DFT results

## Ag2Al (#139)
optB88-vdW results
calculated electronic band gap: 0.00 eV

## Al2B2GaN5 (#160)
PET-MAD-S 1.6 (machine-learned potential) results
remark: without LO-TO splitting
highest optical phonon frequency at Γ: 1211 1/cm